Computed values

With r2SCAN meta-GGA, we obtain for Ni$_5$Co in P$\bar{6}$m2, hexagonal a density of states within about 0.2 eV of the Fermi level of 1.237 states/eV per atom, a spin polarisation near the Fermi level of -77.67 %, a shear modulus (Hill average) of 96.95 GPa, a Young's modulus (Hill average) of 253.4 GPa, an elastic constant C11 of 382.4 GPa and an elastic constant C12 of 162.4 GPa.